Computed values

We ran PBEsol on scheelite-type ScVO4 (I41/a) (-1.5% biaxial strain in the (001) plane) and found that its strain energy is 5.162 meV/atom and its ⟨σ∥⟩ (tension positive) is -5.474 GPa.